DFT results

DFT (LDA) run on SrGeSe3 (C2/m), neutral Sr vacancy, 30-atom cell finished: calculated largest energy gap near the Fermi level = 1.108 eV, calculated E_LUMO − E_HOMO = 0.000 eV
DFT-PBEsol run on Mg2LaPt (Cmcm) finished: θD^el = 248.6 K
DFT-HSE06 run on cubic Ge6Ir7Sc4 (Im-3m), lanthanum-for-scandium substitution (La_Sc), 1/8 substitution finished: energy of substitution = 0.98 eV
DFT-r2SCAN run on MgLa2 (Cmcm), (001) surface, 5.7 Å film (remark: doubtful: the cells may differ in a second way, such as a distortion that only some of them made, so their differences needn't come from the stated change) finished: work function φ = 3.22 eV
MS0 run on CsCrTe2 (R-3m), (11-20) surface, 8.3 Å film finished: EA = 3.05 eV
PBEsol+D3(BJ) run on monoclinic HNa2PZn(100) (P21/m), film thickness 17.9 Å finished: E_vac − E_VBM = 2.28 eV
PET-OMat-S (machine-learned potential) run on hexagonal GeSi5 (P63mc), neutral silicon monovacancy (V_Si) (site 3 of 5), Ge-rich limit, 48-atom supercell (remark: doubtful: the cell, or its vacuum, may be too small for this result) finished: ΔEf = 2.88 eV
DFT-PBEsol run on monoclinic Al4Ca5 (C2/m), neutral calcium monovacancy (V_Ca) (7-fold site), 36-site supercell finished: DOS within ~0.4 eV of EF = 0.778 states/eV per atom
DFT (LDA) run on tetragonal Ag2GeMgO4(100) (I-4), film thickness 5.0 Å (remark: doubtful: it includes the strain energy of another functional's geometry) finished: surface energy σ = 0.95 J/m^2
DFT-HSE06 run on orthorhombic CdHgS3Zn (Pmm2), neutral zinc-on-sulfur antisite (Zn_S) (next to 1 Cd, 2 Hg and 1 Zn), 24-atom supercell, elemental reference states (remark: doubtful: it includes the strain energy of another functional's geometry) finished: ΔEf = 3.74 eV
HSE06+D3(BJ) run on HfTiTe6 (P1) finished: calculated band gap = 0.00 eV
DFT-PBEsol run on TiV2Si6 (C222), neutral Si vacancy (next to 5 Si, 3 Ti and 2 V), 36-atom cell finished: DOS within ~0.4 eV of EF = 0.453 states/eV per atom
DFT-PBEsol run on cubic Cu2P (Fm-3m) finished: B0 = 137 GPa
DFT-r2SCAN run on monoclinic AuBr4Tl (C2/m), 2D slab, 4L finished: EA = 5.96 eV
DFT-PBEsol run on tetragonal Al3NbPt12 (P4/mmm), indium-for-aluminum substitution (In_Al) (site 2 of 2), 1/6 substitution finished: energy of substitution = 1.33 eV
DFT-r2SCAN run on CoSn2 (I4/mcm), Bi substituting for Co, 1 in 8 finished: energy of substitution = 2.97 eV
PBEsol+SOC run on rhombohedral AgCa2Cl6Li (R3), neutral calcium monovacancy (V_Ca) (site 2 of 2), 30-site supercell (remark: doubtful: the moment doesn't fit the electron count, so bands are partly filled on this k-mesh) finished: M_tot per cell = 1.893 μ_B, maximum site-projected spin moment = 0.318 μ_B, largest orbital moment magnitude on any atom = 0.075 μ_B
DFT-PBEsol run on orthorhombic AgSbSn (Pbca) (remark: doubtful: the k-mesh, or the interpolation on it, may be too coarse) finished: E_form = 0.04 eV per atom
DFT-r2SCAN run on tetragonal GaNbZr(100) (I4/mmm), film thickness 3.8 Å finished: average nearest-neighbor distance = 2.687 angstrom, vertical distance between the film's topmost and bottommost nuclei = 2.539 angstrom, minimum nearest-neighbour distance = 2.637 angstrom
PET-MAD-S 1.6 (machine-learned potential) run on orthorhombic Hf2S2SeTe (Imm2) finished: E_form = -1.54 eV per atom
r²SCAN+SOC run on cubic BaCaMgZn (F-43m), neutral magnesium monovacancy (V_Mg), 32-site supercell finished: DOS within ~0.4 eV of EF = 0.843 states/eV per atom
DFT-HSE06 run on Mg2ZrTi, (110) film, about 8 Å thick, with Zn for the outermost Mg finished: calculated band gap = 0.00 eV
vdW-DF-cx run on rhombohedral Mo4Ta3(0001) (R-3m), film thickness 19.5 Å (remark: doubtful: it includes the strain energy of another functional's geometry) finished: surface energy σ = 3.91 J/m^2
MACE-MPA-0 (machine-learned potential) run on PdCuSn2 (P-3m1) finished: modulus of rigidity (Hill average) = 22.14 GPa, Hill-averaged Young's modulus = 60.89 GPa, c11 = 100.7 GPa, c12 = 79.86 GPa, c13 = 57.49 GPa, c33 = 142.9 GPa